DFT (LDA) predicts that NbAu2 (P6/mmm) has a DOS near EF (about ±0.2 eV) of 0.337 states/eV per atom and a ⟨vF⟩ of 5.739 10⁵ m/s. hybrid DFT (HSE06) predicts that Al4Bi3Sb (I4mm) (remark: doubtful: it relaxed to a cell whose proportions differ from the given one's by over 8%) has a DOS near EF (about ±0.2 eV) of 0.110 states/eV per atom.